Calculated properties

We ran ωB97M-V//ωB97X-D3(BJ) on the reactant complex (RC) of the silylation AlF₃(g) + SiH₄(g) → Al(SiH₃)F₂(g) + HF(g) (in the singlet electronic state) (remark: not checked against measurements) and found that its ΔH_298 with respect to the isolated reactants is -31.5 kJ/mol.